First-principles data

We ran Boltzmann equation in r²SCAN+rVV10 on Be4Al3Si5C7N3 (R3m, No. 160) (temperature: 300) and found that its mean lattice thermal conductivity in r2SCAN with dispersion forces at 300 K is 93.7 W/(m K), its lattice thermal conductivity in its worst direction at 300 K by the Boltzmann equation in r2SCAN is 63.44 W/(m K), its ratio of the best direction's lattice thermal conductivity to the worst's at 300 K by the Boltzmann equation in r2SCAN is 1.72, its mean width of the phonons, as a share of their frequency, at 300 K by the Boltzmann equation in r2SCAN is 0.37 % and its share of the lattice thermal conductivity that is tunnelling between modes at 300 K by the Boltzmann equation in r2SCAN is 0.46 %.

When ordered W0.5Mo0.5S2 (P-6m2, No. 187) (temperature: 300) is calculated with Boltzmann equation in r²SCAN+rVV10, the mean lattice thermal conductivity in r2SCAN with dispersion forces at 300 K is 97.0 W/(m K), the lattice thermal conductivity in its worst direction at 300 K by the Boltzmann equation in r2SCAN is 1.79 W/(m K), the ratio of the best direction's lattice thermal conductivity to the worst's at 300 K by the Boltzmann equation in r2SCAN is 80.76, the mean width of the phonons, as a share of their frequency, at 300 K by the Boltzmann equation in r2SCAN is 0.17 % and the share of the lattice thermal conductivity that is tunnelling between modes at 300 K by the Boltzmann equation in r2SCAN is 0.03 %.